Simulation summary

* O4Sc2Zn in Pnma, partner: Ag(111), face: (2 1 0): r2SCAN+rVV10 interfacial adhesion work W_adh with Ag(111) at the r²SCAN+rVV10 level 0.92 J/m²
* orthorhombic perovskite strontium hafnate in Pnma: r2SCAN+rVV10 interfacial adhesion work W_adh with Ag(111) at the r²SCAN+rVV10 level 0.92 J/m², ratio of work of adhesion to work of cohesion for the interface with Ag(111) (DFT, r2SCAN+rVV10) 0.39
* orthorhombic CaTiO3 in Pnma, partner: Ag(111), face: (0 1 0): r2SCAN+rVV10 interfacial adhesion work W_adh with Ag(111) at the r²SCAN+rVV10 level 0.80 J/m², ratio of work of adhesion to work of cohesion for the interface with Ag(111) (DFT, r2SCAN+rVV10) 0.34
* Al2Te6Zn3 in R3: r2SCAN+rVV10 interfacial adhesion work W_adh with Ag(111) at the r²SCAN+rVV10 level 1.09 J/m², ratio of work of adhesion to work of cohesion for the interface with Ag(111) (DFT, r2SCAN+rVV10) 0.46
* AsMg2N3 in Cmc21: r2SCAN+rVV10 interfacial adhesion work W_adh with Ag(111) at the r²SCAN+rVV10 level 1.03 J/m², interface energy with Ag(111) (r2SCAN+rVV10) 1.79 J/m², ratio of work of adhesion to work of cohesion for the interface with Ag(111) (DFT, r2SCAN+rVV10) 0.44
* Be4OS3 in Pmn21, partner: Ag(111), face: (0 1 0): r2SCAN+rVV10 interfacial adhesion work W_adh with Ag(111) at the r²SCAN+rVV10 level 0.66 J/m², ratio of work of adhesion to work of cohesion for the interface with Ag(111) (DFT, r2SCAN+rVV10) 0.28, interface energy with Ag(111) (r2SCAN+rVV10) 1.24 J/m²
* cotunnite-type calcium fluoride: r2SCAN+rVV10 interfacial adhesion work W_adh with Ag(111) at the r²SCAN+rVV10 level 0.50 J/m²
* HfO4Sn in P2/c, partner: Ag(111): r2SCAN+rVV10 interfacial adhesion work W_adh with Ag(111) at the r²SCAN+rVV10 level 1.05 J/m², ratio of work of adhesion to work of cohesion for the interface with Ag(111) (DFT, r2SCAN+rVV10) 0.45, interface energy with Ag(111) (r2SCAN+rVV10) 2.05 J/m²
* CaC2 (calcium carbide) in I4/mmm: r2SCAN+rVV10 interfacial adhesion work W_adh with Ag(111) at the r²SCAN+rVV10 level 0.72 J/m², interface energy with Ag(111) (r2SCAN+rVV10) 1.03 J/m², ratio of work of adhesion to work of cohesion for the interface with Ag(111) (DFT, r2SCAN+rVV10) 0.31